DFT results

Zr2PdPt3Si4 in No. 21 by MACE-MPA-0 (machine-learned potential) -> Hill shear modulus 53.27 GPa, isotropic Young's modulus in the Voigt–Reuss–Hill (VRH) scheme 145.4 GPa, max. Γ phonon freq. (computed cell) 478.3 cm⁻¹, VRH Poisson's ratio 0.365, longitudinal acoustic velocity (polycrystalline average) 4.934 km s⁻¹, S-wave velocity of the polycrystalline material 2.274 km s⁻¹
Hf5Ge3 in No. 193 by r2SCAN+rVV10+SOC -> electronic DOS in a window of about ±0.4 eV centered on the Fermi energy 0.476 states/eV per atom
PtNi6Ge in No. 187, neutral interstitial H atom (H_i), supercell of 24 atoms by MS-PBEl -> electronic DOS in a window of about ±0.4 eV centered on the Fermi energy 0.994 states/eV per atom, spin polarization P close to the Fermi level -41.76 %, highest spin magnetic moment among all atomic sites 0.579 μ_B
TiMn2Sb (110) in No. 225, film 6.4 angstroms in thickness by BEEF-vdW (remark: doubtful) -> work function 4.4 eV
MgAlB4 in No. 191 by hybrid DFT (HSE06) -> electronic DOS in a window of about ±0.2 eV centered on the Fermi energy 0.079 states/eV per atom
Ta2Mn (001) in No. 139, film 9.7 angstroms in thickness by DFT (PBEsol) -> work function 4.4 eV
TiTa6W5 in No. 71 by PET-OMat-S (machine-learned potential) (remark: without LO-TO splitting) -> ω_max(Γ) 232 cm⁻¹
Zr2Fe3Ni in No. 194 by BEEF-vdW (remark: doubtful) -> electronic DOS in a window of about ±0.4 eV centered on the Fermi energy 1.000 states/eV per atom, highest spin magnetic moment among all atomic sites 1.545 μ_B